DFT results

compound  space group  system  theory  remark  result
InSbO₃  R3m  P = 1.5 GPa  LDA  -  softest optical mode frequency at q = 0 (negative if unstable) 129.3 cm⁻¹; average high-frequency dielectric constant 4.619; isotropically averaged refractive index n(λ → ∞) 2.149; double refraction (n_e − n_o) -0.088
ordered InP₀.₅As₀.₂₅Sb₀.₂₅  P3m1  P = 4 GPa  r2SCAN  -  softest optical mode frequency at q = 0 (negative if unstable) 26.11 cm⁻¹
Mg2Cu3S4Te  R3m  -3% uniaxial strain along [0001]  PET-OMat-S (machine-learned potential)  -  softest optical mode frequency at q = 0 (negative if unstable) 15.86 cm⁻¹
Ga₂NSb  Pmc2₁  uniaxially strained by -2.4% along [100]  r2SCAN  -  softest optical mode frequency at q = 0 (negative if unstable) 40.57 cm⁻¹
HfCuSi2  P4/nmm  +1.2% biaxial strain in the (001) plane  r2SCAN  -  softest optical mode frequency at q = 0 (negative if unstable) 106.5 cm⁻¹
NaGaSi  P6₃/mmc  -  PBEsol  -  softest optical mode frequency at q = 0 (negative if unstable) 47.50 cm⁻¹; Tr(κ_L)/3 at 300 K 4.442 W/(m·K); lattice contribution to the thermal conductivity normal to the c axis at 300 K 6.127 W/(m·K); lattice thermal conductivity parallel to c (300 K) 1.072 W/(m·K); Tr(κ_L)/3 at 300 K with zero isotopic mass variance 4.523 W/(m·K)
Sc₂ZnSnO₆  R3  uniaxially strained by +1% along [0001]  PBEsol  -  softest optical mode frequency at q = 0 (negative if unstable) 105.4 cm⁻¹; average high-frequency dielectric constant 4.751; isotropically averaged refractive index n(λ → ∞) 2.180; double refraction (n_e − n_o) -0.047
ordered Cd₀.₅Hg₀.₅S₀.₅Se₀.₅  R3m  -  Stillinger-Weber (force field)  -  softest optical mode frequency at q = 0 (negative if unstable) 41.28 cm⁻¹
Pd₂CoNi  C2/m  -  PBEsol  -  softest optical mode frequency at q = 0 (negative if unstable) 125.9 cm⁻¹
ordered Zr₀.₅Ti₀.₅Fe₂  F4̄3m  -  r2SCAN  doubtful  softest optical mode frequency at q = 0 (negative if unstable) 174.8 cm⁻¹
IrGaGe  F4̄3m  in the CoGaGe lattice  r2SCAN  -  softest optical mode frequency at q = 0 (negative if unstable) 236.1 cm⁻¹
TaRuCo  P63/mmc  at 9 GPa  r2SCAN  -  softest optical mode frequency at q = 0 (negative if unstable) 96.79 cm⁻¹